Simulation summary

At the HSE06 level, a near-interface C dangling bond (three C–Si back bonds) in model 3 of polar-face 4H-SiC/SiO$_{2}$ after F addition (in the 4H-SiC, 0.9 Å away from interface 2 with SiO$_{2}$, C face (000$\bar{1}$)) (remark: one site in one model; the site was built around H, so may be tight; a lower structure may be missing; not checked against measurements) shows a binding energy (positive if bound) relative to interstitial F 7.1 Å into the 4H-SiC (Fermi level at the VBM of 4H-SiC) of 3.93 eV and a binding energy (positive if bound) relative to interstitial F 7.1 Å into the 4H-SiC (Fermi level at mid-gap of 4H-SiC) of 4.34 eV.